{"formula": "Sb7GaAs8", "sg": "Pm, #6", "xc": "PET-MAD-S 1.6 (machine-learned potential)", "V/N [Å^3/atom]": 25.6}
{"formula": "Al2GaSc2Sb5", "sg": "Cc, #9", "xc": "LDA", "remark": "doubtful: it includes the strain energy of another functional's geometry", "ΔEf [eV/atom]": -0.25}
{"formula": "In8As5Sb3", "sg": "Pm", "xc": "PET-MAD-S 1.6 (machine-learned potential)", "V/N [Å^3/atom]": 30.8}
{"formula": "Al3As2Sb", "sg": "P3m1, #156", "case": "under biaxial strain of -1% in the (0001) plane", "xc": "PBEsol", "harmonic average of the effective mass of holes over crystal directions [m_0]": 0.271, "ΔE vs. the undeformed cell [meV/atom]": 2.294, "mean in-plane normal stress in the tension-positive convention [GPa]": -1.455}
{"formula": "ordered Sn0.5Si0.5O2", "sg": "Cmmm, #65", "case": "under biaxial strain of -0.75% in the (001) plane", "xc": "GW (G₀W₀@PBE)", "calculated direct band gap [eV]": 4.289}
{"formula": "NiHfGe", "sg": "F-43m, #216", "xc": "PBEsol", "electron effective mass [m_0]": 0.61}
{"formula": "BiPb2NbO6", "sg": "P4/mmm", "xc": "revPBE", "D(E) averaged from about 0.2 eV below to about 0.2 eV above EF [states/eV per atom]": 0.183}
{"formula": "ordered MoSe1.75Te0.25", "sg": "Pm, #6", "case": "under biaxial strain of +3% in the (001) plane", "xc": "PBE+D3(BJ)", "harmonic average of the effective mass of holes over crystal directions [m_0]": 0.803, "ΔE vs. the undeformed cell [meV/atom]": 21.83, "mean in-plane normal stress in the tension-positive convention [GPa]": 5.676}